{"compound": "Ba₃Ge₄", "space_group": "Immm", "system": "(0 1 0) facet, 7.5 Å film", "method": "DFT (r2SCAN)", "mean distance to the nearest neighbour [Å]": 2.883, "distance between the film's outermost nuclei [Å]": 5.296, "shortest distance between two atoms [Å]": 2.418}
{"compound": "CoNiCu₆", "space_group": "P3m1", "system": "(112̄0) facet, 6.2 Å film", "method": "DFT (r2SCAN)", "mean distance to the nearest neighbour [Å]": 2.415, "distance between the film's outermost nuclei [Å]": 4.906, "shortest distance between two atoms [Å]": 2.311}
{"compound": "Bi2SbTe", "space_group": "R-3m", "system": "(11-20) surface, 11.5 Å film", "method": "DFT (PBEsol)", "mean distance to the nearest neighbour [Å]": 3.023, "distance between the film's outermost nuclei [Å]": 9.276, "shortest distance between two atoms [Å]": 2.939}
{"compound": "Ni₂AgIn₂", "space_group": "P3̄m1", "system": "(112̄0) facet, 8.6 Å film", "method": "DFT (r2SCAN)", "mean distance to the nearest neighbour [Å]": 2.569, "distance between the film's outermost nuclei [Å]": 6.862, "shortest distance between two atoms [Å]": 2.512}
{"compound": "RuSbAs", "space_group": "P2₁/c", "system": "(1 1 0) facet, 12.4 Å film", "method": "DFT (r2SCAN)", "mean distance to the nearest neighbour [Å]": 2.480, "distance between the film's outermost nuclei [Å]": 12.65, "shortest distance between two atoms [Å]": 2.342}
{"compound": "ZrPd₂Zn₂", "system": "(100) thin film, about 11 Å thick (on the ordered crystal's own axes), with Ni for the outermost Pd", "method": "DFT (PBEsol)", "mean distance to the nearest neighbour [Å]": 2.545, "height between the outermost atoms [Å]": 9.376, "distance from a replaced site to the nearest atom of the rest of the film [Å]": 2.423}
{"compound": "Ta₇Mo", "system": "(100) thin film, about 9 Å thick ({110} on the underlying cubic axes), with Cr for the outermost Mo", "method": "DFT (PBEsol)", "mean distance to the nearest neighbour [Å]": 2.677, "height between the outermost atoms [Å]": 6.874, "distance from a replaced site to the nearest atom of the rest of the film [Å]": 2.525}
{"compound": "Ti₆CO₂", "space_group": "Pnnm", "system": "(0 0 1) facet, 13.3 Å film", "method": "DFT (r2SCAN)", "mean distance to the nearest neighbour [Å]": 2.053, "distance between the film's outermost nuclei [Å]": 11.83, "shortest distance between two atoms [Å]": 1.948}
{"compound": "HfZr₂S₆", "space_group": "R3̄", "system": "atomically thin sheet, 1 layer", "method": "HSE06+D3", "mean distance to the nearest neighbour [Å]": 2.541, "height between the outermost atoms [Å]": 2.874, "lattice constant a [Å]": 6.324}
{"compound": "AcLaS₄", "space_group": "Cm", "system": "(0 1 0) facet, 12.9 Å film", "method": "hybrid DFT (HSE06)", "mean distance to the nearest neighbour [Å]": 2.599, "distance between the film's outermost nuclei [Å]": 10.48, "shortest distance between two atoms [Å]": 2.104}
{"compound": "Mo₃Ru₂Ni", "space_group": "P6̄m2", "system": "(112̄0) facet, 8.2 Å film", "method": "DFT (r2SCAN)", "mean distance to the nearest neighbour [Å]": 2.520, "distance between the film's outermost nuclei [Å]": 6.647, "shortest distance between two atoms [Å]": 2.326}
{"compound": "In3Ga4Ge2", "space_group": "P-62m", "system": "(10-10) surface, 6.3 Å film", "method": "DFT (r2SCAN)", "mean distance to the nearest neighbour [Å]": 2.761, "distance between the film's outermost nuclei [Å]": 5.161, "shortest distance between two atoms [Å]": 2.558}
{"compound": "L12 Pt₃In", "system": "(3 1 1) facet, 7.2 Å film", "method": "DFT (r2SCAN)", "mean distance to the nearest neighbour [Å]": 2.716, "distance between the film's outermost nuclei [Å]": 6.058, "shortest distance between two atoms [Å]": 2.688}
{"compound": "YClBr₂", "space_group": "C2/m", "system": "atomically thin sheet, 1 layer", "method": "r2SCAN+D3(BJ)", "mean distance to the nearest neighbour [Å]": 2.722, "height between the outermost atoms [Å]": 3.216, "lattice constant a [Å]": 7.135, "lattice constant b [Å]": 12.01}
{"compound": "Hf₂RuAl₃", "space_group": "P6₃/mmc", "system": "(101̄0) facet, 9.0 Å film", "method": "DFT (r2SCAN)", "mean distance to the nearest neighbour [Å]": 2.710, "distance between the film's outermost nuclei [Å]": 7.781, "shortest distance between two atoms [Å]": 2.553}
{"compound": "VAl5", "system": "(10-10) film, about 13 Å thick ({11-20} on the underlying hexagonal axes), with In for the outermost Al", "method": "DFT (PBEsol)", "mean distance to the nearest neighbour [Å]": 2.726, "height between the outermost atoms [Å]": 12.58, "distance from a replaced site to the nearest atom of the rest of the film [Å]": 2.856}
{"compound": "Sc₃CuO", "space_group": "Cmcm", "system": "(1 1 0) facet, 12.5 Å film", "method": "DFT (r2SCAN)", "mean distance to the nearest neighbour [Å]": 2.284, "distance between the film's outermost nuclei [Å]": 11.40, "shortest distance between two atoms [Å]": 2.095}
{"compound": "Ag₃SiTe₄", "space_group": "Pmn2₁", "system": "(0 1 0) facet, 7.6 Å film", "method": "DFT (r2SCAN)", "mean distance to the nearest neighbour [Å]": 2.613, "distance between the film's outermost nuclei [Å]": 5.730, "shortest distance between two atoms [Å]": 2.529}
{"compound": "NbS2", "space_group": "P-6m2", "system": "sheet, 4 layers", "method": "r2SCAN+D3(BJ)", "mean distance to the nearest neighbour [Å]": 2.472, "height between the outermost atoms [Å]": 21.25, "mean spacing of the layers [Å]": 6.045}
{"compound": "PdNiGe", "space_group": "P-62m", "system": "(10-10) surface, 10.8 Å film", "method": "DFT (r2SCAN)", "mean distance to the nearest neighbour [Å]": 2.389, "distance between the film's outermost nuclei [Å]": 9.335, "shortest distance between two atoms [Å]": 2.322}
{"compound": "Rb₂TcCl₂I₄", "space_group": "C2/m", "system": "(1 1 0) facet, 6.1 Å film", "method": "DFT (r2SCAN)", "mean distance to the nearest neighbour [Å]": 2.751, "distance between the film's outermost nuclei [Å]": 3.624, "shortest distance between two atoms [Å]": 2.350}
{"compound": "NbCuTe2", "space_group": "P21/m", "system": "(010) surface, 3.8 Å film", "method": "DFT (r2SCAN)", "mean distance to the nearest neighbour [Å]": 2.587, "distance between the film's outermost nuclei [Å]": 3.895, "shortest distance between two atoms [Å]": 2.544}
{"compound": "Ga₅P₂Sb₃", "space_group": "Imm2", "system": "(1 0 0) facet, 8.3 Å film", "method": "hybrid DFT (HSE06)", "mean distance to the nearest neighbour [Å]": 2.438, "distance between the film's outermost nuclei [Å]": 7.045, "shortest distance between two atoms [Å]": 2.324}
{"compound": "MgIr2", "space_group": "P63/mmc", "system": "(10-10) surface, 8.9 Å film", "method": "DFT (r2SCAN)", "mean distance to the nearest neighbour [Å]": 2.630, "distance between the film's outermost nuclei [Å]": 7.578, "shortest distance between two atoms [Å]": 2.426}